First-principles data

| formula | symmetry | theory | (ρλ)_max (worst transport axis) [×10⁻¹⁶ Ω m²] |
|---|---|---|---|
| tetragonal Mn-Co-Zn compound MnCo₂Zn | #123 | r2SCAN meta-GGA | 46.5 |
| tetragonal Ca-Hf-Rh compound CaHfRh₂ | #123 | r2SCAN meta-GGA | 21.6 |